PBE0 predicts that In3GaAlAs5 (Cm) has a computed bandgap energy of 1.48 eV.
CHGNet 0.3.0 (machine-learned potential) predicts that the Sc-Ni-Cu compound Sc₃NiCu₂ (Cmmm, orthorhombic) (at a pressure of 4 GPa) has a lowest Γ-point phonon frequency excluding acoustic modes (imaginary reported as negative) of 31.94 cm^-1.